DFT results

vdW-DF-cx predicts that a niobium atom occupying a tungsten lattice site in a sheet of WSeTe (1 in 12) (remark: doubtful: it includes the strain energy of another functional's geometry) has a substitution energy of -1.19 eV.
SevenNet-0 (machine-learned potential) gives a vanadium atom occupying a platinum lattice site in vacancy-ordered double perovskite Cs$_{2}$PtBr$_{6}$ in Fm$\bar{3}$m (1 in 4) a substitution energy of -2.21 eV.